When the elementary step MoO₂Cl₂* → MoOCl₂* + O* on CH₃-covered Mo(110) with 7.1 preadsorbed CH₃ per nm² (1.12 nm² cell) is calculated with harmonic transition-state theory on optB88-vdW//rev-vdW-DF2 (remark: the same calculation in rev-vdW-DF2 missed its lab check on clean surfaces' barriers; the saddle has no imaginary mode on a rigid slab; may be too fast, as any rise to the separated fragments isn't counted), the decadic logarithm of the forward rate coefficient in s⁻¹ at 200 °C is 10.9, the decadic logarithm of the forward rate coefficient in s⁻¹ at 300 °C is 11.2, the decadic logarithm of the forward rate coefficient in s⁻¹ at 400 °C is 11.5 and the log10(reaction probability per collision from the gas) at 300 °C, site blocking by the layer ignored is 0.0.

We ran harmonic transition-state theory on optB88-vdW//rev-vdW-DF2 on the reaction CH₃OH* + O* → CH₃O* + OH* on the Ru(10-15) surface (remark: the same calculation in rev-vdW-DF2 missed its lab check on barriers; the barrier may be too low, as DFT didn't follow the whole path) and found that its log10(kf/s⁻¹) at 200 °C, per site at unit coverages is 8.5, its log10(kf/s⁻¹) at 300 °C, per site at unit coverages is 9.1, its log10(kf/s⁻¹) at 400 °C, per site at unit coverages is 9.5 and its log10 of the site-normalized backward rate constant in s⁻¹ at unit coverages, 300 °C is 4.9.

We ran harmonic transition-state theory on RPBE//rev-vdW-DF2 on the splitting of Mo(PF₃)₅* into Mo(PF₃)₄* and PF₃* on the tetragonal MoSi₂(112) surface with silicon as the outermost layer and found that its decadic logarithm of the forward rate coefficient in s⁻¹ at 200 °C is 3.0, its decadic logarithm of the forward rate coefficient in s⁻¹ at 300 °C is 4.9 and its decadic logarithm of the forward rate coefficient in s⁻¹ at 400 °C is 6.3.

When SiClF₂* → SiClF* + F* on Ni/Si-terminated NiSi(111) is calculated with harmonic transition-state theory on rev-vdW-DF2 (remark: this method missed its lab check on barriers), the decadic logarithm of the forward rate coefficient in s⁻¹ at 200 °C is 5.9, the decadic logarithm of the forward rate coefficient in s⁻¹ at 300 °C is 7.0, the decadic logarithm of the forward rate coefficient in s⁻¹ at 400 °C is 7.9 and the log10 of the site-normalized backward rate constant in s⁻¹ at unit coverages, 300 °C is 3.9.

We ran harmonic transition-state theory on rev-vdW-DF2 on the reaction SiF4* → SiF3* + F* on Ir(211) (remark: this method missed its lab check on barriers) and found that its decadic logarithm of the forward rate coefficient in s⁻¹ at 200 °C is 4.4, its decadic logarithm of the forward rate coefficient in s⁻¹ at 300 °C is 5.7, its decadic logarithm of the forward rate coefficient in s⁻¹ at 400 °C is 6.6, its log10 of the site-normalized backward rate constant in s⁻¹ at unit coverages, 300 °C is 4.1 and its log10 of the reactive uptake coefficient per gas-surface collision at T = 300 °C is -7.3.

When the reaction SiI₃CH₂CHCH₂* → CH₂CHCH₂* + SiI₃* on Si-terminated IrSi(011) (axes b < a < c) is calculated with harmonic transition-state theory on rev-vdW-DF2 (remark: this method missed its lab check on barriers), the decadic logarithm of the forward rate coefficient in s⁻¹ at 200 °C is 5.5, the decadic logarithm of the forward rate coefficient in s⁻¹ at 300 °C is 7.0, the decadic logarithm of the forward rate coefficient in s⁻¹ at 400 °C is 8.0, the log10 of the site-normalized backward rate constant in s⁻¹ at unit coverages, 300 °C is -6.6 and the log10 of the reactive uptake coefficient per gas-surface collision at T = 300 °C is -0.1.

When the reaction CH2CH* + O* → CH2C* + OH* on Rh(211) is calculated with harmonic transition-state theory on r2SCAN+rVV10//rev-vdW-DF2 (remark: the same calculation in rev-vdW-DF2 missed its lab check on barriers; the slab's lower magnetic state isn't used), the log10(kf/s⁻¹) at 200 °C, per site at unit coverages is 4.9, the log10(kf/s⁻¹) at 300 °C, per site at unit coverages is 6.3, the log10(kf/s⁻¹) at 400 °C, per site at unit coverages is 7.3 and the log10 of the site-normalized backward rate constant in s⁻¹ at unit coverages, 300 °C is -0.2.

We ran harmonic transition-state theory on optB88-vdW//rev-vdW-DF2 on the reaction SiHOCH(CH3)2* → CH3CH(CH3)O* + SiH* on Si-terminated C49-TiSi2(021) (axes a < c < b) (remark: the same calculation in rev-vdW-DF2 missed its lab check on barriers; the surface itself rearranges) and found that its decadic logarithm of the forward rate coefficient in s⁻¹ at 200 °C is 10.9, its decadic logarithm of the forward rate coefficient in s⁻¹ at 300 °C is 11.4 and its decadic logarithm of the forward rate coefficient in s⁻¹ at 400 °C is 11.7.

When the splitting of W(CO)₃* into W(CO)₂* and CO* on the tetragonal WSi₂(112) surface with silicon as the outermost layer is calculated with harmonic transition-state theory on r2SCAN+rVV10//rev-vdW-DF2 (remark: the same calculation in rev-vdW-DF2 missed its lab check on barriers), the decadic logarithm of the forward rate coefficient in s⁻¹ at 200 °C is 4.1, the decadic logarithm of the forward rate coefficient in s⁻¹ at 300 °C is 5.6, the decadic logarithm of the forward rate coefficient in s⁻¹ at 400 °C is 6.6 and the log10 of the site-normalized backward rate constant in s⁻¹ at unit coverages, 300 °C is 10.1.

We ran harmonic transition-state theory on r2SCAN+rVV10//rev-vdW-DF2 on splitting of Si(CH₃)(OH)* into co-products SiCH₃* and OH* on the (110) face of tungsten (remark: the same calculation in rev-vdW-DF2 missed its lab check on barriers) and found that its decadic logarithm of the forward rate coefficient in s⁻¹ at 200 °C is 11.0, its decadic logarithm of the forward rate coefficient in s⁻¹ at 300 °C is 11.3, its decadic logarithm of the forward rate coefficient in s⁻¹ at 400 °C is 11.6 and its log10 of the site-normalized backward rate constant in s⁻¹ at unit coverages, 300 °C is 3.2.

We ran harmonic transition-state theory on r2SCAN+rVV10//rev-vdW-DF2 on COH* → CO* + H* on the Mo/N-terminated β-Mo₂N(001) surface (remark: the same calculation in rev-vdW-DF2 missed its lab check on barriers) and found that its decadic logarithm of the forward rate coefficient in s⁻¹ at 200 °C is 4.0, its decadic logarithm of the forward rate coefficient in s⁻¹ at 300 °C is 5.6, its decadic logarithm of the forward rate coefficient in s⁻¹ at 400 °C is 6.8 and its log10 of the site-normalized backward rate constant in s⁻¹ at unit coverages, 300 °C is -2.4.

We ran harmonic transition-state theory on optB88-vdW//rev-vdW-DF2 on the reaction CH₃CHCHC* → CH₂CHCHC* + H* on Ru/Si-terminated CsCl-type RuSi(110) (remark: the same calculation in rev-vdW-DF2 missed its lab check on barriers) and found that its decadic logarithm of the forward rate coefficient in s⁻¹ at 200 °C is 4.0, its decadic logarithm of the forward rate coefficient in s⁻¹ at 300 °C is 5.6, its decadic logarithm of the forward rate coefficient in s⁻¹ at 400 °C is 6.7 and its log10 of the site-normalized backward rate constant in s⁻¹ at unit coverages, 300 °C is 8.8.